When Al2La4O (I4/mmm) ([110]–[001] shear strain: +1.2%) is calculated with PET-OMat-S (machine-learned potential), the strain energy is 0.181 meV per atom and the shear component of the stress tensor is 0.147 GPa.

We ran vdW-DF-cx on BiNa2CsSe4 (I-42m) and found that its volume is 33.8 Å3/atom.

We ran r2SCAN meta-GGA on Cd2Na2RbCsO4 (C2) and found that its harmonic mean of the directional hole effective masses is 1.496 m_e.

When MoCrV4 (Cmmm) is calculated with HISS, the calculated band gap is 0.00 eV.

We ran HSE06 hybrid DFT on CaCuCl4 (I4/mcm) and found that its net magnetization is 0.17 μB/atom.

We ran PET-OMat-S (machine-learned potential) on Ca3BaGe4O12 (Pm) (under biaxial strain of -3.6% in the (100) plane) and found that its volume is 10.7 Å3/atom.

When ScFe2Ga4 (I4/mmm) is calculated with DFT (PBEsol), the net magnetization is 0.49 μB/atom.

When MoWNbTe6 (P3m1) is calculated with DFT-LDA, the volume is 24.3 Å3/atom.

When Cd3ZnSeTe3 (R3m) is calculated with r2SCAN meta-GGA, the density ρ is 5.602 g/cm3, the avg. NN distance r_NN is 2.722 Å, the a is 4.479 Å, the unit cell dimension c is 44.26 Å and the average Zn-site bond length (4 nearest neighbors) is 2.652 Å.

When IrRe3 (Pm-3m) is calculated with DFT-LDA (remark: doubtful), the DOS within ~0.2 eV of E_F is 0.682 states/eV per atom and the average Fermi velocity is 5.616 10⁵ m/s.

When V3TiC3 (R3m) (under biaxial strain of +1.5% in the (0001) plane) is calculated with CHGNet 0.3.0 (machine-learned potential), the volume is 10.4 Å3/atom.

When CdZnCaSO6 (R3) is calculated with r2SCAN meta-GGA (remark: doubtful), the harmonic mean of the directional hole effective masses is 6.826 m_e.

We ran HSE12s on Co3FeSi2 (C2/m) (at 5 GPa) and found that its calculated band gap is 0.00 eV.

When CuBiO2 (P63/mmc) is calculated with DFT (PBEsol), the 193 nm extinction coefficient is 1.602.

When Hg2Cd2SeTe3 (P3m1) is calculated with DFT (PBEsol), the Hill-averaged shear modulus G_H is 13.17 GPa, the Hill Young's modulus E_H is 35.86 GPa, the elastic stiffness coefficient c11 is 61.25 GPa, the elastic stiffness coefficient c12 is 37.04 GPa, the elastic stiffness coefficient c13 is 29.60 GPa and the elastic stiffness coefficient c33 is 73.08 GPa.

When ZnCd3Se4 (P-43m) is calculated with DFT (PBEsol), the volume is 26.7 Å3/atom.

When SrMnBi2 (I-4m2) is calculated with PBEsol+DMFT, the maximum long-time d-shell magnetic moment in the paramagnetic phase is 4.655 μB and the largest instantaneous d-shell moment m_inst is 4.696 μB.

We ran BEEF-vdW on bismuth(III) fluoride (BiF3) (P63/mmc) and found that its median energy of optical transitions is 7.666 eV.

We ran optPBE-vdW on Cu2U (Cmcm) (remark: doubtful: the cell isn't fully relaxed) and found that its volume is 17.1 Å3/atom.

When C4H12CuN2O4 (P21/c) (at 0.5 GPa) is calculated with PBEsol+U+SOC, the net magnetization is 0.04 μB/atom.

When Os2Y2CGe2 (C2/m) is calculated with BEEF-vdW, the formation energy is -0.57 eV/atom.

We ran HSE06 hybrid DFT on InAu4 (Imma) (fixed Pt4In cell) (remark: doubtful) and found that its DOS within ~0.2 eV of E_F is 0.260 states/eV per atom.

When FeTiGe (P63/mmc) is calculated with rSCAN, the DOS within ~0.2 eV of E_F is 0.810 states/eV per atom.

When Al6Cu3Ir (P3m1) is calculated with SCAN (remark: doubtful: it includes the strain energy of another functional's geometry), the formation energy is -0.53 eV/atom.